r2SCAN gives TiNb5C5 (C2/m, #12) a reflectance (450 nm) of 47 %, a reflectance (550 nm) of 52 %, a reflectance (633 nm) of 52 % and a reflectance (650 nm) of 52 %.